First-principles data

compound, symmetry, system, functional, d_NN(As–O) at q = +7 [angstrom], displacement of As from the lattice site in charge state +7 [angstrom]
cubic Sc2O3, Ia-3, As_O defect, DD-RSH-CAM, 1.78, 1.85